{"formula": "reaction [AsO2(OH)2]⁻ + H2O2 ⇌ [AsO2(HO2)(OH)]⁻ + H2O in aqueous solution", "case": "ligand, in any protonation state: peroxide", "xc": "ωB97M-V/SMD//B3LYP-D4 with no outer waters", "remark": "not checked against measurements, and ωB97M-V/SMD's mean absolute error on binding constants is 8.1 log units", "log_10 K (25 °C)": -2.1, "standard molar Gibbs energy of reaction at 25 °C [kJ mol⁻¹]": 11.9}
{"formula": "the aqueous equilibrium [MoO3(OH)]⁻ + Cl⁻ + H⁺ ⇌ [MoO3Cl]⁻ + H2O", "xc": "PBE0-D3(BJ)/SMD//B3LYP-D4 with no outer waters and a literature proton hydration energy", "remark": "not checked against measurements, and ωB97M-V/SMD's mean absolute error on binding constants is 8.1 log units", "log_10 K (25 °C)": 8.3}
{"formula": "formation of [Si(C2HO4)(OH)3(H2O)] from [Si(OH)4] and C2H2O4 in aqueous solution", "case": "ligand, in any protonation state: oxalate", "xc": "ωB97M-V/SMD//B3LYP-D4 with 12 explicit outer waters", "remark": "not checked against measurements, and ωB97M-V/SMD's mean absolute error on binding constants is 1.8 log units", "log_10 K (25 °C)": -6.1, "standard molar Gibbs energy of reaction at 25 °C [kJ mol⁻¹]": 34.9}
{"formula": "reaction of [Hf(OH)2(H2O)6]²⁺ with H3PO4 in water to give [Hf(HPO4)(H2O)6]²⁺ and 2 H2O", "case": "ligand, in any protonation state: phosphate", "xc": "ωB97M-V/SMD//B3LYP-D4 with 12 explicit outer waters plus a DLPNO-CCSD(T) correction found without them", "remark": "not checked against measurements, and ωB97M-V/SMD's mean absolute error on binding constants is 1.8 log units", "log_10 K (25 °C)": 8.6}